Simulation summary

Calculations on InHfS (P4/nmm) with r²SCAN yield a resistivity times mean free path, ρλ (along c) of 48.75 10⁻¹⁶ Ω m². With r²SCAN, we obtain for Ga2InSb2 (P-3m1) a resistivity times mean free path, ρλ (along c) of 20.57 10⁻¹⁶ Ω m². With r²SCAN, we obtain for ZnAu2Al3 (P4/mmm) a resistivity times mean free path, ρλ (along c) of 33.67 10⁻¹⁶ Ω m². Calculations on RuCuSrGe2 (I-4m2) with r²SCAN yield a resistivity times mean free path, ρλ (along c) of 26.24 10⁻¹⁶ Ω m². Calculations on Al2AgV (P4/mmm) with r²SCAN+D3(BJ)-ATM yield a resistivity times mean free path, ρλ (along c) of 22.06 10⁻¹⁶ Ω m². Calculations on AgVSi2 (P4/mmm) with GGA-PBEsol yield a resistivity times mean free path, ρλ (along c) of 23.53 10⁻¹⁶ Ω m². Calculations on Zn3Ni2Sr (P6/mmm) with r²SCAN yield a resistivity times mean free path, ρλ (along c) of 6.889 10⁻¹⁶ Ω m². Calculations on NbTi2Ge3 (P-6m2) with r²SCAN yield a resistivity times mean free path, ρλ (along c) of 25.53 10⁻¹⁶ Ω m². Calculations on Zn2LaMgGe2 (P-3m1) with GGA-PBEsol yield a resistivity times mean free path, ρλ (along c) of 30.41 10⁻¹⁶ Ω m². Calculations on Ga3Pd2La (P6/mmm) (keeping the LaCu2Ga3 lattice) with r²SCAN yield a resistivity times mean free path, ρλ (along c) of 13.39 10⁻¹⁶ Ω m². Calculations on Pd3Ca2Ge (R-3m) with r²SCAN yield a resistivity times mean free path, ρλ (along c) of 13.73 10⁻¹⁶ Ω m². With r²SCAN, we obtain for Cu2CaGeSi (I4mm) a resistivity times mean free path, ρλ (along c) of 9.898 10⁻¹⁶ Ω m². Calculations on CuPtLa2C (P4/mmm) with r²SCAN yield a resistivity times mean free path, ρλ (along c) of 7.958 10⁻¹⁶ Ω m². With r²SCAN, we obtain for TaVSi (P4/nmm) (keeping the HfTaSi lattice) a resistivity times mean free path, ρλ (along c) of 21.46 10⁻¹⁶ Ω m². Calculations on Hf2Ir (P4/mmm) with r²SCAN yield a resistivity times mean free path, ρλ (along c) of 20.96 10⁻¹⁶ Ω m². With BEEF-vdW, we obtain for ZnSi (R-3m) (keeping the ZnAl lattice) a resistivity times mean free path, ρλ (along c) of 5.720 10⁻¹⁶ Ω m².